Calculated properties

β-silicon nitride, Si_N-V_N complex, at N sites with 3 Si neighbors (average 1.73 Å) and 3 Si neighbors (average 1.74 Å), spin moment 0 μB in the 0 charge state and 1 μB in the -1 charge state, with the -1 charge state in a metastable structure / HSE06 (remark: one charge is never the lowest (negative U); such barriers missed their lab check, and real ones can be far lower) / classical electron capture barrier at charge 0 from the configuration coordinate diagram 0.69 eV / nonradiative electron capture barrier in the Marcus approximation, charge state 0 before capture 0.55 eV
4H-silicon carbide (P63mc), F_C, C_k site, net magnetic moment 0 μB when the charge is +1 and 1 μB when it is 0 / HISS (remark: from an extrapolated curve; such barriers missed their lab check, and real ones can be far lower) / classical electron capture barrier at charge +1 from the configuration coordinate diagram 0.02 eV / nonradiative electron capture barrier in the Marcus approximation, charge state +1 before capture 0.03 eV / ΔE_b for h⁺ capture (Marcus), initial charge state 0 2.21 eV
m-hafnium oxide, W_Hf, spin magnetic moments of 1 and 2 μB in charge states +1 and 0, respectively / HISS (remark: such barriers missed their lab check, and real ones can be far lower) / classical electron capture barrier at charge +1 from the configuration coordinate diagram 0.60 eV / nonradiative electron capture barrier in the Marcus approximation, charge state +1 before capture 0.62 eV
α-quartz silica (P3221), H_i-H_i complex, spin magnetic moments of 1 and 0 μB in charge states -1 and -2, respectively / HISS (remark: one charge is never the lowest (negative U); the pair isn't bound at some charges; one vibration describes it poorly; such barriers missed their lab check, and real ones can be far lower) / classical electron capture barrier at charge -1 from the configuration coordinate diagram 0.02 eV / nonradiative electron capture barrier in the Marcus approximation, charge state -1 before capture 0.01 eV / ΔE_b for h⁺ capture (Marcus), initial charge state -2 1.32 eV
alpha-gallium nitride, Mo_Ga, spin magnetic moments of 1 and 2 μB in charge states +2 and +1, respectively / HISS (remark: from an extrapolated curve; such barriers missed their lab check, and real ones can be far lower) / height of the crossing point above the initial-state minimum in the configuration coordinate diagram, hole capture at q = +1 0.16 eV
monoclinic InGaZnO4 (IGZO) (P2/m), V_Ga-V_O complex, ordered cation arrangement, at the O site with 2 Ga and 2 Zn nearest neighbours, mean distance 2.03 Å, net magnetization 1 μB in charge state +2 and 2 μB in charge state +1, metastable structure in charge state +1 / DD-r2SCAN (remark: one charge is never the lowest (negative U); such barriers missed their lab check, and real ones can be far lower) / height of the crossing point above the initial-state minimum in the configuration coordinate diagram, hole capture at q = +1 0.86 eV
diamond cubic silicon, N_Si, spin magnetic moments of 0 and 1 μB in charge states +1 and 0, respectively / HSE06 (remark: the carrier changes its orbital on the way; such barriers missed their lab check, and real ones can be far lower) / height of the crossing point above the initial-state minimum in the configuration coordinate diagram, hole capture at q = 0 0.00 eV / ΔE_b for h⁺ capture (Marcus), initial charge state 0 0.01 eV
α-alumina, Os_Al, spin magnetic moments of 1 and 0 μB in charge states -2 and -3, respectively / r²SCAN (remark: one charge is never the lowest (negative U); the carrier changes its orbital on the way; one vibration describes it poorly; such barriers missed their lab check, and real ones can be far lower) / classical electron capture barrier at charge -2 from the configuration coordinate diagram 0.83 eV